DFT (r2SCAN) run on Bi2TmNa3S6 (C2/m, monoclinic) finished: valence-band separation Ev1 − Ev2 = 0.54 eV
r2SCAN+rVV10 run on K4BeBi2 (R-3m) finished: average K Bader charge = 0.75 e, average Be Bader charge = 1.25 e, average Bi Bader charge = -2.12 e
DFT (r2SCAN) run on MgAl2 (Fd-3m) finished: V/N = 18.4 Å3/atom
r2SCAN+rVV10 run on C24H28Co2 (P-1) finished: magnetic moment per atom = 0.00 μ_B/atom
DFT (r2SCAN) run on Ir7Rh (Fm-3m, cubic) finished: elastic constant C11 = 608 GPa, elastic constant C12 = 246 GPa, elastic constant C44 = 268 GPa
DFT (r2SCAN) run on Rh4Sc4Y3 (Immm, orthorhombic) finished: calculated band gap = 0.00 eV
DFT (r2SCAN) run on SnZnPt6Ba2 (C2/m, monoclinic) finished: plasma energy = 2.63 eV, rms band velocity at the Fermi level = 4.63 ×10⁵ m/s, bulk resistivity × electron mean free path = 35.8 ×10⁻¹⁶ Ω m², ωp,min = 1.91 eV, max. plasma freq. = 3.27 eV, electrical resistivity times electron mean free path (ρ·λ) for transport along the best axis = 25.3 ×10⁻¹⁶ Ω m²
DFT (r2SCAN) run on In2PtIr (P4/mmm, tetragonal), Ir-193 Mossbauer data finished: isomer shift at Ir nuclei with respect to a metallic Ir absorber = -1.23 mm/s
DFT (r2SCAN) run on RhPmTe (F-43m, cubic) finished: Pm–Rh nearest-neighbor distance = 2.86 Å, Rh–Te nearest-neighbor distance = 2.86 Å
DFT (r2SCAN) run on RaSrHfSnO6 (F-43m) finished: effective mass of electrons = 0.36 m₀
DFT (r2SCAN) run on Zn2Ir (I4/mmm, tetragonal) finished: interband ε2 at 0.5 eV = 0.41, interband ε2 at 0.75 eV = 2.6, interband ε2 at 1 eV = 13, interband ε2 at 1.25 eV = 18, interband ε2 at 1.5 eV = 21, interband ε2 at 2 eV = 19
DFT (r2SCAN) run on CdAu2Ca5 (I4/mcm, tetragonal) finished: plasma energy = 3.15 eV, rms band velocity at the Fermi level = 4.10 ×10⁵ m/s, bulk resistivity × electron mean free path = 21.5 ×10⁻¹⁶ Ω m², ωp,min = 2.92 eV, max. plasma freq. = 3.26 eV, electrical resistivity times electron mean free path (ρ·λ) for transport along the best axis = 20.3 ×10⁻¹⁶ Ω m²